Simulation summary

According to optB88-vdW, orthorhombic InBN2 (space group No. 25) has a theoretical direct gap E_g,dir of 0.866 eV. According to TPSS, trigonal lead cadmium telluride (PbCdTe2) (space group No. 156) has a theoretical direct gap E_g,dir of 1.419 eV. At the PW91 level, tetragonal Cd2STe (space group No. 115) shows a theoretical direct gap E_g,dir of 0.533 eV. According to GW (G0W0 from PBE), tetragonal lithium iodide (LiI) (space group No. 139) has a theoretical direct gap E_g,dir of 6.157 eV. Experimentally, LiI (Fm-3m) has a band gap of 5.9 eV.